Calculated properties

harmonic transition-state theory on r²SCAN+rVV10//rev-vdW-DF2 run on the reaction CH* → C* + H* on Si-terminated NiSi2(111) (remark: the same calculation in rev-vdW-DF2 missed its lab check on barriers) finished: log₁₀ of the forward rate constant k_f (s⁻¹) at 200 °C = -4.9, log₁₀ of the forward rate constant k_f (s⁻¹) at 300 °C = -1.7, log₁₀ of the forward rate constant k_f (s⁻¹) at 400 °C = 0.6, log10 of the reverse rate constant in s⁻¹ at 300 °C, per site at unit coverages = 7.5
ωB97M-V/C-PCM//B3LYP-D4 run on the aqueous cleavage of the In-O bond of In(OH)2(H2O)-OIn(OH)2(H2O) (a cluster model of In2O3) by HCl, 3 further explicit waters, etchant at 1 mol/L, its parts already together, an alternative to the lowest path found, a path on which the metal first binds the new group (remark: this method missed its lab check; the metal has fewer neighbors than in many solids, so may react far more easily than its film; the metal may hold too few waters; ωB97M-V's barriers on metals are below measured ones; forms with a further bridge, which can be much lower, were left out) finished: Δ‡G at 25 °C (greatest increase from the reactants or any preceding local minimum) = 52.1 kJ/mol
HSE06-D3(BJ)//r²SCAN+rVV10 run on α-cristobalite SiO2(101) surface with 4.9 single silanols/nm², etch step (*O)3Si(OCH3) + HF(g) → (*O)3SiF + CH3OH(g) (HF replacing OCH3), 1.63 nm² cell finished: computed band gap of the thin slab before the reaction step, including surface states = 7.31 eV, HOMO level of the slab before the etch step (E_vac = 0) = -8.57 eV, LUMO level of the slab before the etch step (E_vac = 0) = -1.26 eV, computed HOMO–LUMO gap of the thin slab at the transition state, including surface states = 7.60 eV, computed E_g (thin slab with surface states, after the step, any gaseous product desorbed) = 7.76 eV, vacuum-referenced energy of the slab's highest occupied state after reaction and desorption of any volatile product = -9.17 eV
HSE06 on r²SCAN geometries run on ZnO (P63mc) with Nb on 2.78% of the Zn sites (1.2×10²¹ cm⁻³), periodic array of neutral dopants, at the undoped r2SCAN lattice, site symmetry m, no spin-orbit coupling (remark: this method missed its lab check; another form is close in energy, and other methods may prefer it) finished: electron optical mass parallel to c for the rigid-band host at equal carrier concentration = 0.435 m₀, basal-plane (⊥ c) electron conductivity mass of the pristine host under equivalent rigid-band n-type doping = 0.453 m₀
PBEsol ΔSCF on HSE06 geometries run on GaN capped with SiO2 on its polar surfaces, N atom (bonded to 4 Ga at 1.92 to 1.99 Å; 2.4 Å from the defect's centre; 6.0 Å into the GaN from the interface at the N face (000-1) of GaN) at interstitial H (charge -1; 4.6 Å into the GaN from the interface at the N face (000-1) of GaN) in a stack (remark: atoms' shifts narrowly missed their lab check; one small model of the interface) finished: change in the same atom's N 1s binding energy on introducing the defect = -0.50 eV, N 1s binding-energy shift excluding final-state screening, vs. the same atom with no defect = -0.46 eV, final-state relaxation contribution to the N 1s BE shift vs. the same atom with no defect = -0.04 eV
ωB97M-V/C-PCM//B3LYP-D4 run on cleavage of the Si–H bond in the SiGe cluster model Si(GeH3)(SiH3)(OH)–H by HF in aqueous solution, 3 further explicit waters, etchant at 1 mol/L, associative path (remark: this method missed its lab check) finished: Gibbs energy change ΔG for forming the prereaction complex from the separated reactants at 25 °C = 25.4 kJ/mol, free energy of TS1 with respect to the isolated reactants at 25 °C (Si–F formation with 2 H transfers) = 65.3 kJ/mol, Gibbs free energy change for forming the intermediate adduct from the separated reactants at 25 °C = 58.0 kJ/mol, Gibbs energy change from the separated reactants to transition state 2 (Si–H bond scission accompanied by hydrogen transfer) at 25 °C = 74.5 kJ/mol, Gibbs free energy change from the separated reactants to the product complex at 25 °C = -70.9 kJ/mol
harmonic transition-state theory on optB88-vdW//rev-vdW-DF2 run on reaction ScBr* → Sc* + Br* on Al/Sc-terminated Al3Sc(111) precovered with 12.1 N per nm², 1.16 nm² cell (remark: the same calculation in rev-vdW-DF2 missed its lab check on clean surfaces' barriers; the surface itself rearranges; the layer rearranges into a higher form than its reference, and a lower one may exist; the layer has a lower arrangement that the search missed; the barrier may be too high, as the path starts above the reactants' lowest state; the saddle has no imaginary mode on a rigid slab; may include a further rebuilding of the surface) finished: log₁₀ of the forward rate constant k_f (s⁻¹) at 200 °C = 1.3, log₁₀ of the forward rate constant k_f (s⁻¹) at 300 °C = 3.2, log₁₀ of the forward rate constant k_f (s⁻¹) at 400 °C = 4.6
ωB97X-D3(BJ) run on gaseous SeMe⁻, singlet, anion of: methylselenium finished: Se partial atomic charge (Hirshfeld) = -0.76 e, net Hirshfeld charge on the Me ligand = -0.24 e
rev-vdW-DF2 run on acetylacetone (enol) adsorbed on bare TiN(111), ending in Ti, coverage 1.08 per nm², reacted: split into C5H7O2 (on Ti) and H (on Ti), 1 O-H bond opened (remark: the same calculation in r2SCAN+rVV10 missed its lab check; other products may be lower) finished: reactive adsorption energy from the gas (negative if exothermic) = -6.94 eV
r²SCAN ΔSCF on HSE06 geometries run on a-Al2O3-coated a-InGa3Zn2O8, O atom (bonded to 3 Al at 1.77 to 1.87 Å; 2.4 Å from the defect's centre; 5.3 Å into the amorphous Al2O3 from the interface) at an O vacancy (charge 0; 5.2 Å into the amorphous Al2O3 from the interface) in a stack (remark: atoms' shifts narrowly missed their lab check; one small model of the interface) finished: change in the same atom's O 1s binding energy on introducing the defect = -0.04 eV
a collision-limit estimate on PBE0-D3(BJ) with Lindemann falloff run on gas-phase reaction Al(C2H5)2F → Al(C2H5)2 + F (remark: not checked against measurements) finished: log10 of an upper bound on the rate constant in s⁻¹ at 300 °C, in 100 Pa of N2 = -41.6
HSE06 on r²SCAN+rVV10 geometries run on suspended 6-cation-layer-thick TiO2 membrane cut parallel to the (112) plane of anatase (I41/amd), with 1 × (3 O replaced by 2 N) on each face per 29 Å² cell (remark: not checked against measurements; the k-mesh can miss a band edge) finished: E_vac − E_CBM(bulk) averaged over both faces = 4.11 eV
PBEsol ΔSCF on r²SCAN geometries run on wurtzite GaN, oxygen substitutional on nitrogen adjacent to hydrogen at an interstitial site, charge 0, atom: Ga with 1 O at 1.92 Å and 3 N at 1.92 to 1.94 Å, 1.9 Å from the defect (remark: such values missed their lab check, which had only other elements) finished: Ga 2p binding energy shift with respect to the pristine bulk = 0.30 eV
r²SCAN run on amorphous InGaZnO4 (cooled at 3 K/ps), In atom (bonded to 5 O; 3.72 Å from the defect) at an O vacancy (charge 0; the missing O was bonded to 1 In and 2 Ga; nearest metals Ga at 1.5 Å, Ga at 1.7 Å, In at 2.4 Å, In at 3.2 Å and Ga at 3.6 Å) (remark: not checked against measurements; a learned potential made the glass; with the core hole its sign may differ) finished: initial-state chemical shift of the In 1s binding energy from its mean in the defect-free film = -0.07 eV, initial-state In 1s core-level binding energy shift relative to the same atom in the defect-free structure = 0.02 eV
PBE0-D3(BJ) on r²SCAN+rVV10 geometries run on a-HfSiO4, one Ar atom, at one cell's lowest site, centred 2.63 Å from the nearest atom of the undisturbed glass, closest contact Ar to O 2.77 Å (remark: not checked against measurements; a learned potential made the glass) finished: incorporation energy relative to the isolated gas species (negative if bound) = 0.09 eV
RPBE on rescaled r²SCAN geometries run on TiSi [Pnma, orthorhombic], isolated [100] wire in vacuum, 0.76 nm in diameter,, 20 atoms per repeat, as Ti10Si10 (remark: functionals differ widely on its moments) finished: DOS at E_F = 0.682 states/(eV atom)
transition-state theory on r²SCAN on r²SCAN+rVV10 geometries run on hydrogenated amorphous silicon carbide (SiC:H) with 42% H (modelled as Si40C44H60), one NO molecule (remark: not checked against measurements; the glass is a bond-switching model; the search can miss sites where the gas takes an electron or reacts; for the intact gas, which may also react with the glass; uncertain by an order of magnitude or more; a real film may be far more permeable; in some cells the gas is partly an ion, which semilocal DFT favours, or the barrier is only a lower bound for its path, or a lower path may be missing, or what the saddle joins is unconfirmed, or the top is approximate, as no saddle converged) finished: log₁₀[P/(mol m⁻¹ s⁻¹ Pa⁻¹)] for the dilute gas at 25 °C, 5-cell median = -42.8, log₁₀[P/(mol m⁻¹ s⁻¹ Pa⁻¹)] for the dilute gas at 200 °C, 5-cell median = -32.9, log₁₀[P/(mol m⁻¹ s⁻¹ Pa⁻¹)] for the dilute gas at 400 °C, 5-cell median = -27.8
r²SCAN on r²SCAN+rVV10 geometries run on C-for-N substitution at the (10-10) 180° domain wall of wurtzite-structure AlN, the zigzag inversion boundary IDB*, at +4% biaxial strain across the polar axis, charge -1, one defect per 94 Å² of wall, wall moving held flat (remark: not checked against measurements) finished: domain-wall motion barrier without the defect, for the same wall area = 2.039 eV
r²SCAN run on baddeleyite-type HfO2, tungsten substitutional on hafnium, net spin 2 μB at charge 0 and 3 μB at charge -1 (remark: the host also self-traps holes; from an extrapolated curve; such barriers missed their lab check, and real ones can be far lower) finished: classical barrier for hole capture at charge state -1 (configuration-coordinate diagram) = 2.26 eV, activation barrier for capture of a hole at charge -1, Marcus model = 1.73 eV
B2GP-PLYP-D3(BJ)//ωB97X-D3(BJ) run on the gas-phase dissociative ionization e⁻ + SiHMe(OEt)2 → SiH(OEt)2⁺ + CH3 + 2 e⁻ (remark: not checked against measurements) finished: thermochemical threshold E_th(0 K) = 10.03 eV
r²SCAN run on Gd-doped wurtzite Al0.67Sc0.33N with Gd on 12.5% of cation sites, stress-free, one quasi-random Al26Sc16Gd6N48 cell, single domain (remark: not checked against measurements) finished: piezoelectric modulus e33 = 2.52 C/m2, piezoelectric modulus e31 = -0.73 C/m2, piezoelectric modulus e15 = -0.25 C/m2, piezoelectric stress constant e31,f of a clamped thin film = -2.36 C/m2
DD-PBE0 on HSE06 geometries run on sinoite (Si2N2O), iron substitutional on silicon, charge +1, spin 3/2, about C1 symmetry, nucleus: Si with 1 O at 1.61 Å and 3 N at 1.71 to 1.76 Å, 3.14 Å from the atom with the most spin (remark: the ground state is unsure; the isotropic part lacks core polarization) finished: isotropic hyperfine constant a(²⁹Si) = -11.9 MHz, A_dip(²⁹Si) (A∥ = A_iso + 2A_dip) = -0.83 MHz
r²SCAN run on non-crystalline In–Ga–Zn oxide with [In]:[Ga]:[Zn] = 5:1:6, In atom (neighbours O at 2.08, 2.10, 2.18 and 2.35 Å; H at 1.78 Å; nearest metal Zn at 3.07 Å; 1.78 Å from the defect) at an O vacancy holding one H (charge 0; as H on metal; the missing O was bonded to 2 In and 2 Zn; nearest metals In at 2.0 Å, Zn at 2.0 Å, In at 2.2 Å, Zn at 2.7 Å and Ga at 3.6 Å) (remark: a learned potential made the glass; this form is never the stable one in HSE06) finished: site-projected s spin magnetisation (PAW sphere) = -0.004 electrons, α minus β p-electron population in the atom's PAW sphere = 0.005 electrons, local d spin magnetization in the PAW sphere = 0.008 electrons
HSE06 on r²SCAN+rVV10 geometries run on layered hexagonal GaN doped with 8.33 cat% Gd, held flat, clamped to the wurtzite phase's (0001) plane at +1% biaxial strain, one quasi-random Ga44Gd4N48 cell (remark: not checked against measurements; 4f levels left out) finished: valence band maximum relative to that of the wurtzite film, aligned at the anions = 0.35 eV, conduction band minimum relative to that of the wurtzite film, aligned at the anions = 0.20 eV